ZrO$_{2}$/SiO$_{2}$ (IL)/Si(001), model's 2 Si atoms bonded to two Si, one H and one O in the Si in a stack / PBEsol on HSE06 geometries (remark: atoms' shifts narrowly missed their lab check; one small model of the interface; the frozen core made Si's shifts 12% too large in test molecules) / average initial-state binding-energy shift ΔE$_{B}$ of the Si 2p level from its mean in the silicon interior: 0.28 eV / min. initial-state Si 2p CLS (vs. Si interior average): 0.24 eV / upper end of the range of initial-state Si 2p BE shifts from the mean line inside the Si: 0.33 eV